Computed values

HSE06+D3(BJ)//r2SCAN+rVV10 predicts that a cluster of 2 Au atoms on adsorbate-free Si(100) in the p(2×2) buckled-dimer reconstruction (putative global minimum, unreacted with the surface) (remark: the same calculation in r2SCAN+rVV10 missed its lab check; may include a change of the surface itself; a much lower form may have been missed; the program warned about an electronic state) has a cluster binding energy per atom vs. separated adatoms on the surface (positive = bound) of 0.06 eV, a reaction energy for cluster(N) → cluster(N−1) + isolated adatom, all adsorbed of 0.13 eV and an E_b/n relative to isolated gas-phase atoms (positive = bound) of 3.45 eV. optB88-vdW//rev-vdW-DF2 predicts that the formation of Al(CH3CH(CH2)CH3)2Cl* and RuCl(CO)3* from Al(CH3CH(CH2)CH3)2* and RuCl2(CO)3* on the Al termination of RuAl(100) (remark: this method puts whole depositions too far uphill) has a ΔE of reaction with adsorbates at infinite separation of -1.11 eV. r2SCAN+rVV10 gives the etch step *NbCl4 + *Cl → NbCl5(g) (the Nb is an adatom, and takes Cl from the terrace) on Nb(110) at a terrace loading of 0.8 Cl/nm² (1.23 nm² slab cell) a ZPE correction to ΔE_r to the separated products of -0.01 eV. HSE06 ΔSCF gives a Si atom (bonded to 4 C at 1.79 to 1.94 Å; 1.8 Å from the defect's centre; 1.1 Å into the 4H-SiC from the interface) at a C dangling bond (backed by three Si) (charge -1; 1.2 Å into the 4H-SiC from the interface) in a stack of SiO2 layer on the 4H-SiC(1-100) surface (remark: atoms' shifts narrowly missed their lab check; one small model of the interface; the frozen core made Si's shifts 12% too large in test molecules) a ΔE_B(Si 2p) relative to the mean E_B inside the 4H-SiC without the defect of -0.87 eV. r2SCAN+rVV10 gives NEt3 adsorbed on bare Co(0001) (coverage 1.19 per nm², intact) (remark: this method missed its lab check) an adsorption energy, defined as E(adsorbate/surface) − E(surface) − E(free adsorbate) of -1.15 eV. hybrid DFT (HSE06) predicts that zirconium hopping between interstitial positions in GaN (path: the lowest for long-range travel within one plane, charge +2) (remark: a rival form or path lies close; not checked against measurements) has a minimum eigenvalue of ΔP_ij = P_ij(saddle) − ⟨P_ij(ground state)⟩, averaged over orientations, P being the elastic dipole tensor (positive for expansion) of -5.9 eV, an intermediate principal component of the activation elastic dipole, saddle point minus orientation-averaged ground state (positive if it expands the crystal) of -0.7 eV and a maximum eigenvalue of the elastic dipole difference P_saddle − ⟨P_gs⟩, with ⟨ ⟩ the average over orientations (positive = expansive) of 5.0 eV. DFT (r2SCAN) predicts that polar orthorhombic (Pca21) Hf0.5Zr0.5O2 with Ca on 3.12% of the cation sites and compensating vacancies on 1.56% of the O sites ((001) film at -1% biaxial strain, one quasi-random Zr16Hf15CaO63 cell) (remark: not checked against measurements) has a lattice constant a of 5.216 angstrom, a lattice parameter b of 5.005 angstrom and a unit-cell dimension along the c axis of 5.131 angstrom. RPBE predicts that Cr on Ru's site in hcp Ru in P63/mmc has a local magnetic moment on the solute atom of 0.0 Bohr magnetons and a change in total magnetic moment due to the defect of 0.0 Bohr magnetons. rev-vdW-DF2 predicts that star-C4 adsorbed on Al/Rh-terminated RhAl(110) (star-C4: three bare carbon atoms around a fourth) has a minimum bond length from adsorbed-species carbon to surface rhodium of 2.04 angstrom, a minimum bond length from adsorbed-species carbon to surface aluminum of 2.03 angstrom and a C–C bond length in the adsorbate of 1.46 angstrom. scalar-relativistic LDA predicts that an isolated Si⁰–Rh⁰ atom pair (lowest electronic state found, classical scattering, repulsive part of the potential, vs. center-of-mass energy) (remark: not checked against measurements) has a momentum transfer cross-section σ_mt at a collision energy of 100 eV of 3.52 Å², a momentum transfer cross-section σ_mt at a collision energy of 300 eV of 2.23 Å², a momentum transfer cross-section σ_mt at a collision energy of 1000 eV of 1.13 Å² and a momentum transfer cross-section σ_mt at a collision energy of 3000 eV of 0.544 Å². ωB97X-D3(BJ) gives gaseous HfCl3(NCO)⁺ (doublet, cation of: trichloro(isocyanato)hafnium) a Hf Hirshfeld charge of 0.83 e, a least positive chlorine partial atomic charge (Hirshfeld) of -0.07 e, a most positive Hirshfeld charge on a single Cl atom of -0.06 e, a Hirshfeld charge on the isocyanato ligand of 0.38 e, a Hirshfeld N_α − N_β for the Hf atom of 0.01 and a lowest spin population on an individual chlorine atom from Hirshfeld analysis of 0.01. r2SCAN+rVV10 gives monoclinic ZrO2 (P21/c) alloyed with Si at 3.12% of the metal sites (fully relaxed, single Zr31SiO64 SQS) a unit-cell angle β of 99.2 ° and a volume per cation site of 35.02 Å³.